DFT results

When Mg2PbAs2 [P63/mmc] is calculated with r²SCAN+rVV10, the calculated Eg is 0.59 eV.
When Ca4HoAl15 [R-3m] is calculated with r²SCAN, the second-largest principal plasma energy ħω_p as a fraction of the largest is 0.96, the solar absorptance of a flat surface is 31 %, the visible light transmission (VLT) at 10 nm film thickness is 9 %, the plasmonic quality factor −ε1/ε2 at 532 nm is 0.78, the reflectance (532 nm) is 76 % and the absolute reflectance anisotropy between polarizations at 532 nm is 0 points.
When La3Cu3Bi2Sb2 [I2_13] is calculated with r²SCAN+rVV10, the volume per atom is 24.5 Å3/atom.
When Zr2O3S [P4/nmm] is calculated with HSE06, the calculated smallest valence-to-conduction band separation at the same k-point is 2.75 eV and the calculated band-gap energy (incl. SOC) is 2.68 eV.
We ran r²SCAN+U on trirutile-type NiTa2O6 (temperature: 300) (remark: without scattering by spins) and found that its average lattice thermal conductivity of the isotopically pure crystal at 300 K (BTE, r2SCAN+U) is 6.56 W/mK.
When the (01-12) surface of V3ON [R-3] is calculated with r²SCAN, the vacuum work function is 3.30 eV.
When Mg12Se2S21 [P3] (temperature: 300) is calculated with Boltzmann equation in PET-MAD, on a structure that the potential relaxed and DFT didn't, the off-diagonal fraction κOD/κL at 300 K (phonon Boltzmann transport, MLFF) is 40.59 %, the τ_4ph⁻¹/τ_tot⁻¹ for heat-carrying phonons at T = 300 K (machine-learned potential, Boltzmann equation) is 13.0 %, the mean free path above which phonons carry half of the heat at 300 K (Boltzmann transport, machine-learned potential) is 5.1 nm, the lattice thermal conductivity κa at 300 K (Boltzmann transport, ML potential) is 1.61 W/mK, the MLIP-based phonon thermal conductivity in the b direction at 300 K from Boltzmann transport theory is 1.61 W/mK and the lattice thermal conductivity κL in the c direction at 300 K from the phonon BTE with a machine learning interatomic potential is 1.39 W/mK.
We ran r²SCAN on the (103) surface plane of Li8Al16Nb5V3N32 [P1] (remark: may be polar) and found that its surface energy γ is 1.97 J m⁻².
We ran r²SCAN on LaSm2Th4N7 [R-3m] and found that its modulus of elasticity in shear is 92 GPa and its Young's modulus is 232 GPa.
We ran r²SCAN with the coupling to phonons on Nb6GaAs [Pm-3] and found that its r2SCAN Sommerfeld coefficient is 66.13 mJ/(mol K²).
We ran r²SCAN+U on Pb3Zn3W2O12 [Ia-3d] and found that its bulk modulus B is 124 GPa.
We ran r²SCAN on RbGdHf2O6 [Cmc2_1] and found that its min. optical phonon freq. (Γ point) is 89 cm⁻¹.